Computed values

monoclinic ordered Ta$_{2.5}$Nb$_{0.5}$CN$_{2}$ (space group Cm, #8), +3% uniaxial deformation along [001], cell otherwise fixed by r2SCAN (remark: doubtful) -> strain energy 16.12 meV/atom
orthorhombic In$_{2}$NAs (space group Pmn2$_{1}$, #31), (001) biaxial strain, ε = +1.2% by PW91 (remark: doubtful) -> strain energy 2.324 meV/atom
tetragonal ordered InP$_{0.5}$As$_{0.5}$ (space group P-4m2, #115), shear strain of +1.2% between the [110] and [001] directions by GFN1-xTB (tight binding) -> strain energy 0.281 meV/atom, σ$_{shear}$ 0.284 GPa
orthorhombic Cd$_{3}$In (space group Immm, #71), +1.6% uniaxial deformation along [100], cell otherwise fixed by PBE+D3(BJ) (remark: doubtful) -> strain energy 1.898 meV/atom